Computed values

At the DFT-PBEsol level, the neutral silicon vacancy (V_Si) in Ni₃Si₂Zn (P6/mmm, #191) (36-atom cell) shows a density of states within about 0.4 eV of the Fermi energy of 0.448 states/eV per atom.
At the DFT-PBEsol level, a neutral native copper interstitial (Cuᵢ) in CuGaZr (P-6m2, #187) (36-atom cell) shows a density of states within about 0.4 eV of the Fermi energy of 0.472 states/eV per atom.